Calculated properties

According to TM, V5Ir [Cmmm] (+3% biaxial strain in the (100) plane, other dimensions held) has a density of states within about 0.2 eV of the Fermi level of 0.898 states/eV per atom.
According to rev-vdW-DF2, TiV5 [Cmmm, No. 65] has a density of states within about 0.2 eV of the Fermi level of 1.761 states/eV per atom.
According to r2SCAN+D3(BJ), BaCu2Bi4 [Cmmm, No. 65] ((010) biaxial strain, ε = +0.8%) has a density of states within about 0.2 eV of the Fermi level of 0.460 states/eV per atom, an energy relative to the unstrained cell of 0.783 meV/atom and a mean in-plane stress, positive in tension of 0.720 GPa.
At the MN15-L level, ZrIrSn [P-62m] shows a density of states within about 0.2 eV of the Fermi level of 0.191 states/eV per atom.